Simulation summary

crystal & symmetry & system & method & remark & electron affinity χ [eV] \\
\hline
hafnium triselenide & - & ultrathin sheet & GGA-PBEsol & - & 5.07 \\
(11-20)-oriented hexagonal Ca2Cl3Br surface & P-6m2, hexagonal & slab thickness = 9.4 Å & PBE0@PBE & - & 1.32 \\
tetragonal YInN2 (yttrium indium nitride) & I41/amd, tetragonal & (001) slab, slab thickness = 11.6 Å & GGA-PBEsol & - & 3.76 \\
rhombohedral bismuth selenide & R-3m, rhombohedral & ultrathin sheet, 2 layers thick & DFT-LDA & - & 5.25 \\
rhombohedral PbCdS2 (lead cadmium sulfide) & R-3m, rhombohedral & (11-20) slab, slab thickness = 4.0 Å & GGA-PBEsol & - & 3.18 \\
(11-20)-oriented trigonal GaAlNP surface & P3m1, trigonal & slab thickness = 7.0 Å & HSE & - & 3.82 \\
monoclinic In2AlP3 (indium aluminum phosphide) & Cc, monoclinic & (010) slab, slab thickness = 7.0 Å & r2SCAN+D3(BJ) & - & 3.71 \\
YCl3 & C2/m & sheet, 2 layers & vdW-DF-cx & - & 3.51 \\
monoclinic AlNbN2Br2 & Pm, monoclinic & ultrathin sheet, 2 layers thick & vdW-DF-cx & doubtful & 4.60 \\
(10-10)-oriented hexagonal SiGe surface & P63mc, hexagonal & slab thickness 13.6 Å, H-passivated & r2SCAN+rVV10 & - & 3.67 \\
calcium fluoride & - & slab cut parallel to the (010) plane, thickness ≈ 7 Å, H substituted for the outermost F & GGA-PBEsol & - & 1.08 \\
CdZn2S2Se & P3m1 & (11-20) surface, 5.9 Å film & GGA-PBEsol & - & 3.86 \\